Q: What does GGA-PBEsol give for the (110) face of FeCoGaSi [F-43m] (7.9 Å film)?
A: The mean density of states in a window of roughly ±0.2 eV centred on E_F is 0.736 states/eV per atom.

Task: estimate the GGA-PBEsol result for the (311) face of L12 Fe₃Ge (6.5 Å film).
Answer: mean density of states in a window of roughly ±0.2 eV centred on E_F 0.719 states/eV per atom, spin polarization near the Fermi level -36.17 % and largest single-site spin moment (m_max) 2.601 μB

Task: estimate the GGA-PBEsol result for a (110)-oriented slab of Mg₄AgIn₅ (about 9 Å thick, with Ga for the outermost In).
Answer: mean density of states in a window of roughly ±0.2 eV centred on E_F 0.535 states/eV per atom

Q: What does GGA-PBEsol give for WAlN₂ [P3m1]?
A: The mean density of states in a window of roughly ±0.2 eV centred on E_F is 0.234 states/eV per atom, the polycrystalline shear modulus in the Voigt-Reuss-Hill approximation is 98.23 GPa, the Young's modulus (Voigt–Reuss–Hill average) is 260.9 GPa, the elastic tensor component C11 is 366.0 GPa, the elastic tensor component C12 is 186.4 GPa and the elastic tensor component C13 is 163.7 GPa.

Q: What does rev-vdW-DF2 give for ZrIrP [P-62m]?
A: The mean density of states in a window of roughly ±0.2 eV centred on E_F is 0.710 states/eV per atom.

Q: What does HISS give for the (110) face of PdZn₈ [I4/mmm] (11.5 Å film)?
A: The mean density of states in a window of roughly ±0.2 eV centred on E_F is 0.213 states/eV per atom.

Q: What does GGA-PBEsol give for the (100) face of Ni₂AuZn [I-4m2] (7.5 Å film)?
A: The mean density of states in a window of roughly ±0.2 eV centred on E_F is 1.254 states/eV per atom.

Task: estimate the MS0 result for the (100) face of Pd₂CuAl [I4/mmm] (6.0 Å film) (remark: doubtful).
Answer: mean density of states in a window of roughly ±0.2 eV centred on E_F 0.279 states/eV per atom